Simulation summary

- cleavage of the Ge–Si bond by HF in water for the Ge(SiH3)(OH)2-SiH3 cluster model of SiGe, explicit solvation by 3 further H2O, 1 mol dm⁻³ etchant, by an associative mechanism: DLPNO-CCSD(T)/CBS//B3LYP-D4 plus ωB97M-V/SMD solvation (remark: this method missed its lab check; the change with temperature is unreliable; ωB97M-V's barriers for Ge and SiGe are far above those from measured etch rates) log10 of the Eyring rate per bond in s⁻¹ (80 °C, 1 mol/L of etchant) -12.9
- tetragonal MoSi2 [I4/mmm], In_Si defect: DFT-PBEsol (remark: not checked against measurements) formation energy relative to that of In's most stable site (extreme Mo-rich limit, where a native defect costs no energy) 0.00 eV, formation energy relative to that of In's most stable site (extreme Si-rich limit, where a native defect costs no energy) 1.89 eV, formation energy relative to that of In's most stable site (chemical potentials midway between their two extremes) 0.00 eV